First-principles data

Crystal & Space group & Functional & Result & measured \\
\hline
anti-Ruddlesden-Popper Ca$_{4}$Sb$_{2}$O & - & r2SCAN meta-GGA & static dielectric constant 25 & - \\
monoclinic ThTe$_{2}$Br$_{2}$ & C2/m & HSE06 hybrid DFT & calculated least direct gap 1.13 eV & - \\
KLuF4 & Cmcm & r2SCAN meta-GGA & density 4.24 g/cm³; energy above competing phases 63 meV/atom; cohesive energy 5.36 eV/atom & KLuF4 (phase not stated): density = 5.2 g/cm³ \\
rhombohedral SnTi$_{2}$Bi$_{4}$O$_{12}$ & R3 & r2SCAN meta-GGA & net magnetic moment 0.0 μB per atom & - \\